Computed values

At the r2SCAN+D3 level, calomel (mercury monochloride) shows a theoretical energy gap of 2.77 eV. In the lab, it shows a band gap of 3.5 eV. At the hybrid DFT (HSE06) level, Ca₂Pt₃O₈ (R3̄m, rhombohedral) shows a theoretical energy gap of 2.97 eV. At the DFT (r2SCAN) level, Cs2NiAs2 (Ibam) shows a theoretical energy gap of 0.00 eV. According to hybrid DFT (HSE06), K₂RhO₂ (Immm, orthorhombic) has an atomic volume of 16.6 Å3/atom.